- orthorhombic Sr5Ag3 (Fmmm), lanthanum substituting for strontium (4-fold site), 1-in-20 replacement: GGA-PBEsol energy of substitution 0.38 eV
- orthorhombic La2Pd3AuP4 (C222), tellurium substituting for phosphorus (site 2 of 3), 1-in-12 replacement: optPBE-vdW (remark: doubtful: it includes the strain energy of another functional's geometry) energy of substitution 1.22 eV
- Hg2CuTi-type Mn2CoGa, zinc substituting for manganese (next to 4 Co and 4 Mn), 1-in-16 replacement: PET-OMat-S (machine-learned potential) energy of substitution 0.63 eV
- rutile SnO2 (P42/mnm), Be substituting for Sn, 1 in 16: PET-OMat-S (machine-learned potential) energy of substitution 3.37 eV
- trigonal Hf6PtGe2 (P31m), gold substituting for platinum, 1-in-6 replacement: GGA-PBEsol energy of substitution 1.26 eV
- monoclinic Ga2Al2AsSb3 (Pm), germanium substituting for gallium (site 4 of 4), 1-in-8 replacement: GGA-PBEsol (remark: doubtful) energy of substitution 0.87 eV
- trigonal TiTaN (P3m1), phosphorus substituting for nitrogen, 1-in-9 replacement: mBEEF (remark: doubtful: it includes the strain energy of another functional's geometry) energy of substitution 3.35 eV
- wurtzite boron nitride, copper substituting for boron, 1-in-24 replacement: MACE-MPA-0 (machine-learned potential) energy of substitution 6.68 eV